formula, symmetry, system, functional, remark, result
Hf3TiO8, I-42m, electrons, HSE06 + SOC, -, Seebeck coefficient at 600 K and a carrier concentration of 1e+18 cm⁻³ -758 μV/K; Seebeck coefficient at 600 K and a carrier concentration of 1e+19 cm⁻³ -559 μV/K; Seebeck coefficient at 600 K and a carrier concentration of 1e+20 cm⁻³ -362 μV/K; Seebeck coefficient at 600 K and a carrier concentration of 1e+21 cm⁻³ -169 μV/K
TlSb3F18, "P-3, #147", -, r2SCAN+rVV10, without LO-TO splitting, highest-frequency Γ mode without LO–TO splitting 715 1/cm
HfZrO4, "P-4m2, #115", -, r2SCAN, -, maximum e33 over all directions 1.67 C/m2; absolute value of the hydrostatic piezoelectric modulus dh 0.0 pC/N; longitudinal piezoelectric g constant maximised over direction 66.1 mV m/N
LaSiO3F, "P-62c, #190", -, r2SCAN, -, max. polar LO freq. 1142 1/cm